Simulation summary

ωB97M-V/SMD//B3LYP-D4 with no outer waters gives the water-solvated [Ta(C3H2O4)(OH)3(H2O)] complex (distorted octahedral, singlet, ligand bound by 2 carboxyl O; ligand, in any protonation state: malonate) a lowest Wiberg bond index (WBI) among the Ta–carboxyl O bonds of 0.57, a highest Ta–O(carboxyl) Wiberg bond order of 0.59, a lowest Ta–OH WBI of 0.97, a highest Wiberg bond index (WBI) between Ta and a hydroxide ligand of 0.99 and a WBI for the Ta–O_water bond of 0.29.
ωB97M-V/SMD//B3LYP-D4 with no outer waters predicts that the water-solvated [Ta(C2O4)(OH)3(H2O)] complex (distorted octahedral, singlet, ligand bound by 2 carboxyl O; ligand, in any protonation state: oxalate) has a lowest Wiberg bond index (WBI) among the Ta–carboxyl O bonds of 0.52, a highest Ta–O(carboxyl) Wiberg bond order of 0.54, a lowest Ta–OH WBI of 1.00, a highest Wiberg bond index (WBI) between Ta and a hydroxide ligand of 1.02 and a WBI for the Ta–O_water bond of 0.29.